H/GaN(000-1), neutral S atom on N's site, H on 3 of every 4 surface atoms, 1.05 nm² slab cell
functional: r²SCAN+rVV10
remark: the polar slab has an unscreened field
Bader charge of S in the third atomic layer: -1.07 e

PbZrO3 [Pbam], S on O's site, on the 4f site with 2 Zr neighbours at a mean 2.05 Å
functional: DFT (r2SCAN)
QTAIM charge of the S atom with the defect in the +6 charge state: 1.66 e
QTAIM charge of the S atom with the defect in the 0 charge state: -1.19 e
QTAIM charge of the S atom with the defect in the -2 charge state: -1.18 e